DFT results

When Bi at the P position (Bi_P) in P4S6 (P21/c, no. 14) is calculated with the study of a defect in HSE06 (with r²SCAN+rVV10's lattice and size correction), the acceptor transition level of the defect above the valence band maximum (HSE06) is 2.53 eV and the deepest defect transition level measured from the nearer of the VBM and CBM (HSE06) is 0.54 eV.